Formula	Symmetry	Functional	Result
Ag7Au3Al	#156	DFT (r2SCAN)	V_zz(Al) 0.08 ×10²¹ V/m²; asymmetry parameter of the electric field gradient at Al 0.00; magnitude of e²qQ/h at the Al site 0.266 MHz; highest ν_NQR(Al) 0.080 MHz
NiRhF6	#225	r2SCAN+U	V_zz(Ni) -3.37 ×10²¹ V/m²; asymmetry parameter of the electric field gradient at Ni 0.00; magnitude of e²qQ/h at the Ni site 13.2 MHz; highest ν_NQR(Ni) 6.60 MHz; V_zz(Rh) -25.3 ×10²¹ V/m²; asymmetry parameter of the electric field gradient at Rh 0.00
PdTeIBr	P-1	r2SCAN+rVV10	V_zz(Br) 46.2 ×10²¹ V/m²; asymmetry parameter of the electric field gradient at Br 0.19; magnitude of e²qQ/h at the Br site 345 MHz; highest ν_NQR(Br) 173 MHz
InSeBr (indium selenide bromide)	#14	r2SCAN+rVV10	V_zz(In) -15.6 ×10²¹ V/m²; asymmetry parameter of the electric field gradient at In 0.50; magnitude of e²qQ/h at the In site 292 MHz; highest ν_NQR(In) 47.6 MHz; V_zz(Se) -11.2 ×10²¹ V/m²; asymmetry parameter of the electric field gradient at Se 0.60
YScIr2Ge4	#71	DFT (r2SCAN)	V_zz(Y) 6.07 ×10²¹ V/m²; asymmetry parameter of the electric field gradient at Y 0.55; V_zz(Sc) -1.02 ×10²¹ V/m²; asymmetry parameter of the electric field gradient at Sc 0.94; magnitude of e²qQ/h at the Sc site 5.41 MHz; highest ν_NQR(Sc) 1.05 MHz
NdCrS3	#62	DFT (r2SCAN)	V_zz(Cr) -2.33 ×10²¹ V/m²; asymmetry parameter of the electric field gradient at Cr 0.62; magnitude of e²qQ/h at the Cr site 8.44 MHz; highest ν_NQR(Cr) 4.48 MHz
Cs2AlTe3O12	#166	DFT (r2SCAN)	V_zz(Cs) 1.21 ×10²¹ V/m²; asymmetry parameter of the electric field gradient at Cs 0.00; magnitude of e²qQ/h at the Cs site 0.100 MHz; highest ν_NQR(Cs) 0.021 MHz; V_zz(Al) -0.36 ×10²¹ V/m²; asymmetry parameter of the electric field gradient at Al 0.00
ZrSnSe2	#166	r2SCAN+rVV10	V_zz(Zr) -4.63 ×10²¹ V/m²; asymmetry parameter of the electric field gradient at Zr 0.00; magnitude of e²qQ/h at the Zr site 19.7 MHz; highest ν_NQR(Zr) 5.91 MHz; V_zz(Sn) 13.9 ×10²¹ V/m²; asymmetry parameter of the electric field gradient at Sn 0.00
RbCu2TaTe4	#40	r2SCAN+rVV10	V_zz(Rb) -0.92 ×10²¹ V/m²; asymmetry parameter of the electric field gradient at Rb 0.07; magnitude of e²qQ/h at the Rb site 2.96 MHz; highest ν_NQR(Rb) 1.48 MHz; V_zz(Ta) -3.46 ×10²¹ V/m²; asymmetry parameter of the electric field gradient at Ta 0.24
Na2In2B2P4O16(OH)2	#14	DFT (r2SCAN)	V_zz(Na) -0.50 ×10²¹ V/m²; asymmetry parameter of the electric field gradient at Na 0.37; magnitude of e²qQ/h at the Na site 1.27 MHz; highest ν_NQR(Na) 0.648 MHz; V_zz(In) -1.15 ×10²¹ V/m²; asymmetry parameter of the electric field gradient at In 0.99
Ti2Ta4Al3C3	#15	DFT (r2SCAN)	V_zz(Ti) 1.72 ×10²¹ V/m²; asymmetry parameter of the electric field gradient at Ti 0.23; magnitude of e²qQ/h at the Ti site 10.3 MHz; highest ν_NQR(Ti) 2.19 MHz
WIr2Zn2	Cmmm	DFT (r2SCAN)	V_zz(W) 4.57 ×10²¹ V/m²; asymmetry parameter of the electric field gradient at W 0.12; V_zz(Zn) -1.29 ×10²¹ V/m²; asymmetry parameter of the electric field gradient at Zn 0.00; magnitude of e²qQ/h at the Zn site 3.79 MHz; highest ν_NQR(Zn) 1.14 MHz
Sr2Au2Al3	C2/m	DFT (r2SCAN)	V_zz(Sr) -7.43 ×10²¹ V/m²; asymmetry parameter of the electric field gradient at Sr 0.94; magnitude of e²qQ/h at the Sr site 54.8 MHz; highest ν_NQR(Sr) 8.44 MHz
CaPb2UO6	P21/c	DFT (r2SCAN)	V_zz(Ca) -2.30 ×10²¹ V/m²; asymmetry parameter of the electric field gradient at Ca 0.76; magnitude of e²qQ/h at the Ca site 2.27 MHz; highest ν_NQR(Ca) 0.457 MHz; V_zz(Pb) -13.7 ×10²¹ V/m²; asymmetry parameter of the electric field gradient at Pb 0.15
Mg14AlSi	#38	DFT (r2SCAN)	V_zz(Al) 1.81 ×10²¹ V/m²; asymmetry parameter of the electric field gradient at Al 0.29; magnitude of e²qQ/h at the Al site 6.41 MHz; highest ν_NQR(Al) 1.89 MHz; V_zz(Si) 0.74 ×10²¹ V/m²; asymmetry parameter of the electric field gradient at Si 0.34
Pd3S2	#15	DFT (r2SCAN)	V_zz(S) -3.96 ×10²¹ V/m²; asymmetry parameter of the electric field gradient at S 0.62; magnitude of e²qQ/h at the S site 6.64 MHz; highest ν_NQR(S) 3.53 MHz